Computed values

| compound | system | theory | remark | result |
|---|---|---|---|---|
| free-standing Hf0.5Zr0.5O2 slab (parent phase: monoclinic P21/c, orientation: (010), cation layers: 4) | bare, with alternating planes of hafnium and zirconium | HSE06 on r2SCAN+rVV10 geometries | not checked against measurements; the film left that phase as it relaxed, and what it became depends on the search | slab energy in excess of the bulk crystal divided by the total area of both surfaces 1.148 J/m^2; ΔE_tot w.r.t. the bulk P21/c phase 475.8 meV per cation; vacuum-level difference ΔE_vac between the two sides (absolute value) 0.00 eV |
| a free-standing (111) film of 5 cation layers cut from cubic P-43m HfO2 | with 2 × (O replaced by NH) on each face per 44 Å² cell | one-shot HSE06 on r2SCAN+rVV10 orbitals and geometries | not checked against measurements; the film left that phase as it relaxed, and what it became depends on the search | surface excess energy per unit area, averaged over the top and bottom surfaces and referenced to the crystal and free NH3 and H2O at 0 K 1.662 J/m^2; E_form referenced to monoclinic P21/c bulk and free molecular NH3 and H2O at 0 K 645.4 meV per cation |
| free-standing ZrO2 slab (parent phase: monoclinic P21/c, orientation: (010), cation layers: 4) | bare surfaces | HSE06 on r2SCAN+rVV10 geometries | not checked against measurements; the film left that phase as it relaxed, and what it became depends on the search | slab energy in excess of the bulk crystal divided by the total area of both surfaces 1.093 J/m^2; ΔE_tot w.r.t. the bulk P21/c phase 456.9 meV per cation; vacuum-level difference ΔE_vac between the two sides (absolute value) 0.00 eV |